DFT results

Ti-substituted 3C-SiC (F-43m) at a doping level of 1.5×10²¹ atoms/cm³ (3.12% of Si lattice positions) (regularly spaced neutral dopants, constrained to the pristine r2SCAN cell, no SO coupling) was studied in LAK on r2SCAN geometries (remark: not checked against measurements), where its mean energy of the Ti d level in the conduction band (above the valence band edge) equals 3.50 eV, its bottom of the Ti d level in the conduction band (above the valence band edge) equals 2.83 eV, its top of the Ti d level in the conduction band (above the valence band edge) equals 4.50 eV, its filling of the Ti d level in the conduction band equals 0.0 % and its share on Ti of the Ti d level in the conduction band equals 60 %.